Computed values

At the r²SCAN+rVV10 level, the reaction P-O + H2O → P-OH + H-O of one molecule with one P-O bond in Si28B6P4O75 glass (a borophosphosilicate with Si, B and P in the atomic proportions 14:3:2) (attack at P 4-fold coordinated by O, leaving O linked to 1 P and 1 Si with a 122° bond angle, one 1.58 Å bond chosen for low product energy) (remark: not checked against measurements; the glass is a bond-switching model) shows a ΔE(free molecule + empty glass → pre-reaction complex) of -0.62 eV.